Calculated properties

We ran GGA-PBE on neutral V_O (site 2 of 3) in ZnSiO3 (space group P-1) (relative to the pure elements, supercell of 30 atoms) (remark: doubtful: it includes the strain energy of another functional's geometry) and found that its defect formation energy is 4.93 eV.